Computed values

1. splitting of adsorbed C2H5 into adsorbed C2H4 and one hydrogen adatom on the silicon-terminated (210) face of HfSi (axis lengths b < c < a): rev-vdW-DF2 (remark: not checked against measurements) reaction energy (each species adsorbed separately) 0.16 eV
2. clean Ir(111) single-crystal surface, ordered monolayer of the amine C4H11N (R-NH2 → RNH2*, R = butyl), Γ = 5.24 molecules nm⁻², 1/cell: r²SCAN+rVV10 on rev-vdW-DF2 geometries (remark: not checked against measurements) work function of the uncoated surface 5.64 eV